formula, method, remark, valence band discontinuity ΔEv (positive if higher in the film) [eV], conduction band discontinuity ΔEc (positive if higher in the film) [eV]
R-3m Ba2NF(10-11) on I4/mmm Bi2O2Se(101), r2SCAN+rVV10 with HSE06 band edges, -, -0.378, 0.513
"film of tetragonal RuIn3(100) on t-HfO2(001), coincidence cell 2", r2SCAN+rVV10 with HSE06 band edges, -, 4.78, -0.969
film of rhombohedral RbTbS2(10-14) on cubic indium phosphide (110), r2SCAN+rVV10 with HSE06 band edges, 4f levels left out, -0.945, 0.798
film of monazite-type lanthanum vanadate (010) on orthorhombic indium(I) iodide (111), r2SCAN+rVV10 with HSE06 band edges, -, -3.63, 0.0697
I4/mmm Nd2O2Te(103) on P21/m HfS3(001), r2SCAN+rVV10 with HSE06 band edges, 4f levels left out, 1.73, 1.96
F-43m GaAs(100) on Cmc21 SrBi2Ta2O9(100), r2SCAN+rVV10 with HSE06 band edges, -, 2.93, 0.503
film of tetragonal magnesium fluoride (100) on tetragonal AlInP2(001) [zincblende (100)], r2SCAN+rVV10 with HSE06 band edges, -, -6.99, 0.456
film of tetragonal copper aluminum diselenide (110) on trigonal silicon nitride (10-10), r2SCAN+rVV10 with HSE06 band edges, -, 0.674, -3.16
film of rhombohedral gallium oxide (01-12) on cubic boron arsenide (110), r2SCAN+rVV10 with HSE06 band edges, -, -4.08, -1.20
film of high-temperature barium metasilicate (001) on cubic barium oxide (100), r2SCAN+rVV10 with HSE06 band edges, -, -2.09, 1.14
Fm-3m TmN(100) on F-43m GaAs(110), r2SCAN+rVV10 with HSE06 band edges, 4f levels left out, -0.131, -0.502
"Fm-3m K2Te(110) on F-43m LiAlGe(110), fit 2", r2SCAN+rVV10 with HSE06 band edges, -, -2.13, 0.328
Fm-3m TmN(100) on P4mm BaTiO3(110), r2SCAN+rVV10 with HSE06 band edges, 4f levels left out, 3.01, 0.665
Pnma NdRhO3(011) on I41/amd ZrSiO4(110), r2SCAN+rVV10 with HSE06 band edges, 4f levels left out, 2.55, -1.68
"film of cubic SiC2N4(100) on tetragonal InGaP2(100) [zincblende (110)], coincidence cell 2", r2SCAN+rVV10 with HSE06 band edges, -, -1.40, 2.38
P212121 As2O5(101) on R-3 ZnTiO3(0001), r2SCAN+rVV10 with HSE06 band edges, -, -0.247, -1.22
Pnma SnS(100) on P21/c Ba2Bi2O5(10-1), r2SCAN+rVV10 with HSE06 band edges, -, 1.80, 0.295
film of t-ZrO2(100) on tetragonal InGaAs2(100) [zincblende (110)], r2SCAN+rVV10 with HSE06 band edges, -, -3.15, 1.98
film of orthorhombic silicon disulfide (100) on benitoite-type BaTiSi3O9(11-20), r2SCAN+rVV10 with HSE06 band edges, -, 1.21, 0.0176
film of orthorhombic AlGaN2(010) [wurtzite (10-10)] on cubic scandium oxide (100), r2SCAN+rVV10 with HSE06 band edges, -, 1.03, -0.264
R-3m RbNdS2(10-14) on P42/mnm SnO2(101), r2SCAN+rVV10 with HSE06 band edges, 4f levels left out, 2.02, 2.24
"film of tetragonal Ba4As2O(001) on orthorhombic AlInN2(110) [wurtzite (10-10)], coincidence cell 3", r2SCAN+rVV10 with HSE06 band edges, -, 1.29, -0.0904
film of monoclinic CaGa4O7(110) on trigonal Ge2As2Te5(0001), r2SCAN+rVV10 with HSE06 band edges, -, -2.39, 1.64
"film of cubic sodium bromide (100) on cubic silicon(100), coincidence cell 3", r2SCAN+rVV10 with HSE06 band edges, -, -2.67, 1.55